DFT results

Crystal, Space group, System, Method, Remark, Result
NbPtGe(010) slab, #62, 3.9 Å slab, DFT (r2SCAN), -, γ_surf 1.78 J/m2
tetragonal silver indium sulfide, -, "Mo-for-Ag substitution (Mo_{Ag}), substituted fraction x = 1/8", DFT (PBEsol), -, ΔE_sub 2.27 eV
SrMgGe(001) slab, #62, 8.5 Å slab, DFT (PBEsol), -, electron work function 2.44 eV
SrMg8Ir4, #139, -, DFT (r2SCAN), -, electronic density of states near the Fermi level (within about 0.4 eV) 0.649 states/eV per atom
KAcSeTe, #160, "neutral Te vacancy (V_{Te}), 28-site supercell", DFT (r2SCAN), -, mean outward NN displacement Δr around the defect -0.047 Å; largest displacement magnitude among host-lattice atoms 0.104 Å
RbAgO2, #15, "Se-for-O substitution (Se_{O}), substituted fraction x = 1/16", rev-vdW-DF2, doubtful: it includes the strain energy of another functional's geometry, ΔE_sub 1.35 eV
MgHfNi2Bi2, I-42d, "(110) surface, 4.4 Å film", hybrid DFT (HSE06), -, ionization potential (IP) 4.06 eV
MgNi2In, P63/mmc, "(10-10) surface, 7.4 Å film", hybrid DFT (HSE06), doubtful: it includes the strain energy of another functional's geometry, γ_surf 1.63 J/m2
NbNi2Al3, #123, -, SCAN, -, electronic density of states near the Fermi level (within about 0.4 eV) 0.399 states/eV per atom
BeCdHgS3(11-20) slab, #156, 7.8 Å slab, DFT (r2SCAN), -, ionization potential (IP) 6.11 eV
TaGeSb, -, "(100)-oriented slab, film thickness ~7 Å, plane indexed on the ordered lattice, Nb replacing the outermost Ta atoms", DFT (PBEsol), -, electron work function 4.34 eV
BaMgGa3(100) slab, #119, 6.8 Å slab, hybrid DFT (HSE06), doubtful: it includes the strain energy of another functional's geometry, γ_surf 0.86 J/m2